DFT results

## amorphous Si40C44H60 (SiC:H, [H] = 42 at.%), reaction Si-Si + H2O → Si-OH + H-Si of one molecule with one Si-Si bond, at one 2.31 Å bond picked as typical, with the attacked Si bonded to 1 H, 2 C and 1 Si, and the leaving Si to 2 C and 2 Si at angles of 103°, 113° and 114° to the bond, with the molecule beside it, before it reacts
r²SCAN+rVV10 results
remark: the glass is a bond-switching model
distance from the attacked Si to the leaving Si: 2.31 Å
distance from the attacked Si to the molecule's O: 3.27 Å
distance from the molecule's O to the transferred H: 0.97 Å
distance from the leaving Si to the transferred H: 5.37 Å

## Si52N56H16 supercell representing Si-rich amorphous SiN:H with 13 at% H, reaction Si-Si + H2O → Si-OH + H-Si of one molecule with one Si-Si bond, at one 2.26 Å bond picked for a low transition state, with the attacked Si bonded to 3 N and 1 Si, and the leaving Si to 3 N and 1 Si at angles of 96°, 109° and 122° to the bond, with the molecule beside it, before it reacts
r²SCAN+rVV10 results
remark: the glass is a bond-switching model
distance from the attacked Si to the leaving Si: 2.34 Å
distance from the attacked Si to the molecule's O: 2.10 Å
distance from the molecule's O to the transferred H: 1.00 Å
distance from the leaving Si to the transferred H: 4.75 Å

## a-Si:H supercell of composition H12Si108 (hydrogen atomic fraction 10%), reaction Si-Si + H2 → Si-H + H-Si of one molecule with one Si-Si bond, at one 2.34 Å bond picked for a low transition state, with the attacked Si bonded to 4 Si, and the leaving Si to 4 Si at angles of 93°, 104° and 139° to the bond, in the product
r²SCAN+rVV10 results
remark: a learned potential made the glass
distance from the attacked Si to the leaving Si: 3.12 Å
distance from the attacked Si to the molecule's attacking H: 1.50 Å
distance from the molecule's attacking H to the transferred H: 2.28 Å
distance from the leaving Si to the transferred H: 1.49 Å

## amorphous SiOₓ with x = 1.5 (modelled as Si44O66), reaction Si-Si + H2O → Si-OH + H-Si of one molecule with one Si-Si bond, at one 2.41 Å bond picked for a low transition state, with the attacked Si bonded to 2 O and 2 Si, and the leaving Si to 4 Si at angles of 97°, 118° and 121° to the bond, in the product
r²SCAN+rVV10 results
remark: the glass is a bond-switching model
distance from the attacked Si to the leaving Si: 3.32 Å
distance from the attacked Si to the molecule's O: 1.65 Å
distance from the molecule's O to the transferred H: 2.29 Å
distance from the leaving Si to the transferred H: 1.49 Å